Computed values

| crystal | symmetry | system | functional | remark | highest optical phonon frequency at Γ [1/cm] |
|---|---|---|---|---|---|
| trigonal MgAu2ZnAl | P3m1 | - | HSE06 | without LO-TO splitting | 309 |
| triclinic AuO2F6 | P-1 | under 1 GPa | r2SCAN+D3(BJ) | without LO-TO splitting | 1818 |
| CuPt-ordered GaAlAs2 | - | under 2 GPa | r2SCAN | without LO-TO splitting | 375 |
| tetragonal MnOsAl | P4/nmm | +2% [100] uniaxial strain | r2SCAN | without LO-TO splitting | 391 |
| monoclinic Ag2HgSiSe3Te | Cm | - | LDA | without LO-TO splitting | 398 |
| dehydroxylated pyrophyllite (Al2Si4O11) | P-1 | - | HSE06+D3(BJ) | without LO-TO splitting | 1152 |
| CsSrInI6 | P312 | - | PBEsol | without LO-TO splitting | 147 |
| SiBr3 | R-3 | at 1 GPa | rVV10 | without LO-TO splitting | 536 |
| Hf2V3Co | R-3m | +1% uniaxial strain along [11-20] | SevenNet-0 (machine-learned potential) | without LO-TO splitting | 245 |
| AuAlF6 | R-3 | - | PBEsol | doubtful: the cells may be in different spin or electronic states, so their differences needn't come from the stated change; without LO-TO splitting | 578 |
| cubic YWF6 | Fm-3m | - | PBEsol | without LO-TO splitting | 597 |
| monoclinic Pb4Mg2S3Se3 | C2/m | keeping the Pb4Cd2S3Se3 lattice | PBEsol | without LO-TO splitting | 231 |